crystal, symmetry, functional, result
Zr₂ON₂, P1, DFT (r2SCAN), 4d orbital population per Zr atom (occupied states) 1.9; Zr 4d-band center vs. VBM (occupied states) -3.11 eV; 2p orbital population per O atom (occupied states) 4.9; O 2p-band center vs. VBM (occupied states) -3.91 eV; 2p orbital population per N atom (occupied states) 4.2; N 2p-band center vs. VBM (occupied states) -2.00 eV
Rb₂BeAsH, P2₁/m, r2SCAN+rVV10, 1s orbital population per H atom (occupied states) 1.2; H 1s-band center vs. VBM (occupied states) -3.87 eV
CaPb3I2Br6, C2/m, r2SCAN+rVV10, 6s orbital population per Pb atom (occupied states) 2.0; Pb 6s-band center vs. VBM (occupied states) -6.68 eV; 6p orbital population per Pb atom (occupied states) 1.4; 5p orbital population per I atom (occupied states) 5.3; I 5p-band center vs. VBM (occupied states) -1.24 eV; 4p orbital population per Br atom (occupied states) 5.5
Zr6BAs2, P-62m, DFT (r2SCAN), 4d orbital population per Zr atom (occupied states) 3.1; DOS-weighted average of E − EF over occupied Zr 4d states -1.87 eV; 2p orbital population per B atom (occupied states) 2.6; DOS-weighted average of E − EF over occupied B 2p states -2.31 eV; 4s orbital population per As atom (occupied states) 1.5; DOS-weighted average of E − EF over occupied As 4s states -11.78 eV
LiBaAlBi₂, I-4m2, r2SCAN+rVV10, 5p orbital population per Ba atom (occupied states) 6.0; Ba 5p-band center vs. VBM (occupied states) -14.53 eV; 3p orbital population per Al atom (occupied states) 2.0; 6s orbital population per Bi atom (occupied states) 1.7; Bi 6s-band center vs. VBM (occupied states) -11.02 eV; 6p orbital population per Bi atom (occupied states) 4.2
Ba₃Zn₂Si₄, C2/m, DFT (r2SCAN), 5p orbital population per Ba atom (occupied states) 6.0; DOS-weighted average of E − EF over occupied Ba 5p states -13.70 eV; 3d orbital population per Zn atom (occupied states) 10; DOS-weighted average of E − EF over occupied Zn 3d states -7.54 eV; 3p orbital population per Si atom (occupied states) 3.7; DOS-weighted average of E − EF over occupied Si 3p states -2.46 eV
SrNiRuAs₂, I-4m2, DFT (r2SCAN), 3d orbital population per Ni atom (occupied states) 8.9; DOS-weighted average of E − EF over occupied Ni 3d states -2.36 eV; 4d orbital population per Ru atom (occupied states) 7.4; DOS-weighted average of E − EF over occupied Ru 4d states -2.95 eV; 4s orbital population per As atom (occupied states) 1.7; DOS-weighted average of E − EF over occupied As 4s states -12.00 eV
Cu₃(P₂O₇)₂, P-1, DFT (r2SCAN), 3d orbital population per Cu atom (occupied states) 9.0; Cu 3d-band center vs. VBM (occupied states) -3.31 eV; 3p orbital population per P atom (occupied states) 1.1; P 3p-band center vs. VBM (occupied states) -5.98 eV; 2p orbital population per O atom (occupied states) 5.0; O 2p-band center vs. VBM (occupied states) -3.67 eV
Mn₆AlSi, P4/mmm, DFT (r2SCAN), 3d orbital population per Mn atom (occupied states) 5.7; DOS-weighted average of E − EF over occupied Mn 3d states -2.79 eV; 3p orbital population per Al atom (occupied states) 2.7; DOS-weighted average of E − EF over occupied Al 3p states -3.52 eV; 3p orbital population per Si atom (occupied states) 3.4; DOS-weighted average of E − EF over occupied Si 3p states -4.07 eV
TiCoGe2, Pbam, DFT (r2SCAN), 3d orbital population per Ti atom (occupied states) 3.0; DOS-weighted average of E − EF over occupied Ti 3d states -2.05 eV; 3d orbital population per Co atom (occupied states) 8.0; DOS-weighted average of E − EF over occupied Co 3d states -2.07 eV; 4s orbital population per Ge atom (occupied states) 1.4; DOS-weighted average of E − EF over occupied Ge 4s states -9.30 eV
ordered MgIn₄.₅Ga₀.₅, P4/mmm, DFT (r2SCAN), 5s orbital population per In atom (occupied states) 1.3; DOS-weighted average of E − EF over occupied In 5s states -4.80 eV; 5p orbital population per In atom (occupied states) 2.0; DOS-weighted average of E − EF over occupied In 5p states -3.54 eV; 4s orbital population per Ga atom (occupied states) 1.5; DOS-weighted average of E − EF over occupied Ga 4s states -4.78 eV
Mg₄InGa₂, P1, DFT (r2SCAN), 4p orbital population per Ga atom (occupied states) 3.0; DOS-weighted average of E − EF over occupied Ga 4p states -2.76 eV